HSE12s+SOC gives trigonal HfPt₂Se₅Te [P3m1] (-0.75% (0001) biaxial strain) a DOS within ~0.2 eV of E_F of 0.071 states/eV per atom.

PBEsol predicts that orthorhombic MoRu₂Al₆ [Fmmm] has a DOS within ~0.2 eV of E_F of 0.695 states/eV per atom.

r²SCAN+SOC gives orthorhombic V₂WSi₆ [C222] (+1% [001] uniaxial strain) a DOS within ~0.2 eV of E_F of 0.448 states/eV per atom, a strain energy E_s of 1.783 meV atom⁻¹ and a uniaxial stress σ (positive in tension) of 4.076 GPa.

PBEsol predicts that trigonal NiAgPd₂In₂ [P3m1] (-2% (112̄0) biaxial strain) has a DOS within ~0.2 eV of E_F of 0.432 states/eV per atom, a strain energy E_s of 9.868 meV atom⁻¹ and an average in-plane stress (tensile positive) of -5.241 GPa.

PBEsol gives orthorhombic NbPd₂ [Immm] (pressurized to 6 GPa) a DOS within ~0.2 eV of E_F of 0.592 states/eV per atom and an average Fermi velocity of 5.761 10⁵ m/s.

vdW-DF3-opt1 predicts that tetragonal WPt₅ [P4/mmm] (pressurized to 20 GPa) has a DOS within ~0.2 eV of E_F of 1.104 states/eV per atom.

WC gives cubic niobium stannide ((001) plane strained biaxially by +3%, remaining dimensions unchanged) a DOS within ~0.2 eV of E_F of 1.387 states/eV per atom.

r²SCAN-L gives trigonal NbPt₂SSe₅ [P3m1] a DOS within ~0.2 eV of E_F of 0.290 states/eV per atom.

r²SCAN gives Mg2HfBiO6 [R3] (+2.4% biaxial strain in the (0001) plane, other dimensions held) a DOS within ~0.2 eV of E_F of 0.480 states/eV per atom and an average in-plane stress (tensile positive) of 8.219 GPa.

rev-vdW-DF2 gives PtNb2S6 [C2/m] a DOS within ~0.2 eV of E_F of 0.157 states/eV per atom.

LDA predicts that trigonal HfMoSi₂C₄ [P3m1] (in the TiMoSi₂C₄ lattice) has a DOS within ~0.2 eV of E_F of 0.295 states/eV per atom.

LDA predicts that tetragonal Hf₅Zn₃ [P4/mmm] has a DOS within ~0.2 eV of E_F of 0.694 states/eV per atom.

r²SCAN+rVV10 predicts that rhombohedral TiV₃C₃ [R3m] (-1.5% (0001) biaxial strain) has a DOS within ~0.2 eV of E_F of 0.654 states/eV per atom.

SG4 gives monoclinic La₂Cu₂Au₃ [C2/m] a DOS within ~0.2 eV of E_F of 0.609 states/eV per atom.

TPSS gives tetragonal LaCuGa₃ [I4mm] (uniaxially strained by +2% along [110], zero transverse strain) a DOS within ~0.2 eV of E_F of 0.345 states/eV per atom.

vdW-DF2 predicts that tetragonal HfOs₄Zn₂Ge [P4/mmm] has a DOS within ~0.2 eV of E_F of 0.939 states/eV per atom.

AM05 predicts that TiFe3Al2 [P4/mmm] (-2.4% biaxial strain in the (001) plane) has a DOS within ~0.2 eV of E_F of 0.958 states/eV per atom, a degree of spin polarisation around E_F of -51.28 % and a largest atomic spin magnetic moment of 0.926 μB.

rev-vdW-DF2 gives tetragonal Ge₃C₂ [I4̄m2] (pressurized to 6 GPa) a DOS within ~0.2 eV of E_F of 0.312 states/eV per atom.

PBEsol predicts that orthorhombic Ti₅C₄N [Immm] (+0.75% (010) biaxial strain) has a DOS within ~0.2 eV of E_F of 0.207 states/eV per atom, a strain energy E_s of 2.088 meV atom⁻¹ and an average in-plane stress (tensile positive) of 4.669 GPa.

r²SCAN predicts that orthorhombic V₅Pb [Cmmm] has a DOS within ~0.2 eV of E_F of 0.864 states/eV per atom, a Voigt–Reuss–Hill shear modulus of 73.12 GPa, a Hill-averaged Young's modulus of 191.9 GPa, a ν_H of 0.312, an isotropic aggregate V_P of 5.573 km s⁻¹ and a transverse acoustic velocity v_T in polycrystalline form of 2.914 km s⁻¹.

BLYP predicts that orthorhombic Mg₂Au₂Ga [Immm] (+3% (010) biaxial strain) (remark: doubtful: it relaxed to a cell whose proportions differ from the given one's by over 8%) has a DOS within ~0.2 eV of E_F of 0.299 states/eV per atom, a strain energy E_s of 2.864 meV atom⁻¹ and an average in-plane stress (tensile positive) of 1.143 GPa.

rev-vdW-DF2 predicts that rhombohedral Al₂B₃N₃As₂ [R3m] (in the Al₂B₃N₃P₂ lattice) has a DOS within ~0.2 eV of E_F of 0.132 states/eV per atom.

HSE06 predicts that orthorhombic WInO₄ [Cmmm] (-1% [010] uniaxial strain) (remark: doubtful: the k-mesh, or the interpolation on it, may be too coarse) has a DOS within ~0.2 eV of E_F of 0.059 states/eV per atom.

optB88-vdW predicts that orthorhombic NbW [Amm2] (+1.6% [001] uniaxial strain) has a DOS within ~0.2 eV of E_F of 0.618 states/eV per atom.